DFT results

removal of one chlorine atom from an isolated IrCl2Br2 molecule to leave IrClBr2 by ωB97M-V//ωB97X-D3(BJ) (remark: not checked against measurements; a ground state's spin is unsure) => 0 K bond dissociation energy 2.18 eV